Task: estimate the r2SCAN+D3(BJ) result for the (11-20) surface of InGaNSb [R3m] (9.7 Å film).
Answer: work function 4.36 eV

Task: estimate the SevenNet-0 (machine-learned potential) result for the neutral F$_{i}$ defect in La$_2$Ti$_2$O$_7$ [Cmc2$_1$] (44-atom supercell, referenced to the pure elements).
Answer: defect formation enthalpy ΔH$_f$ -1.52 eV